Simulation summary

Y3Ga5O12 (space group Ia-3d), neutral Y vacancy, Y-rich
functional: r2SCAN meta-GGA
E_f: 15.23 eV

CH₃CsN₂O (space group P2₁2₁2₁), neutral carbon-site vacancy, at the C-rich extreme
functional: r2SCAN+rVV10
E_f: 3.02 eV

Ti₃Ca₂O₈ (space group C2/m), neutral titanium-site vacancy, Wyckoff position 4h (0, 0.27, 0.5), in the Ti-rich limit
functional: r2SCAN meta-GGA
E_f: 13.28 eV

In₈As₇P (space group F4̄3m), neutral arsenic-site vacancy, Wyckoff position 4a at (0, 0, 0), As-rich limit
functional: r2SCAN+rVV10
E_f: 2.65 eV

Cr2C (space group Pnnm), neutral C vacancy, C-rich
functional: r2SCAN meta-GGA
E_f: 1.28 eV

SnSr₂O₄ (space group P4₂/ncm), neutral tin-site vacancy, at the Sn-rich extreme
functional: r2SCAN meta-GGA
E_f: 10.13 eV

SnSr₂ (space group Pnma), neutral strontium-site vacancy, 4c site (0.15, 0.25, 0.57), under Sr-rich conditions
functional: r2SCAN meta-GGA
E_f: 2.26 eV

Ba2ZrS4 (space group I4/mmm), neutral S vacancy, site 4e at 0 0 0.16, S-rich
functional: r2SCAN+rVV10
E_f: 1.52 eV